At the r²SCAN on r²SCAN+rVV10 geometries level, a free-standing (011) slab of polar orthorhombic (Pca21) Hf0.5Zr0.5O2 with 8 cation layers (polarized along c, alternating planes of hafnium and zirconium, F⁻ attached to the positive face and fluorine substituted for oxygen on the negative face, 2 of each per 37 Å²) (remark: not checked against measurements; includes the effect of the field from its faces' net charge; the bare film is only metastable; it may have no barrier to the lower form; only metastable) shows an energy change from the bare film (per pair of charges put on the faces, taking up HF and giving off H2O, negative if favorable) of -2.583 eV.
At the r²SCAN on r²SCAN+rVV10 geometries level, a free-standing (101) film of 8 cation layers cut from polar orthorhombic (Pca21) HfO2 (polar axis c, 1×2 cell, with 1 × (OH⁻ added on the positive face and H⁺ added on the negative face) per 73 Å² cell) (remark: not checked against measurements; includes the effect of the field from its faces' net charge; the bare film is only metastable) shows an energy change from the bare film (per pair of charges put on the faces, taking up H2O, negative if favorable) of -3.889 eV.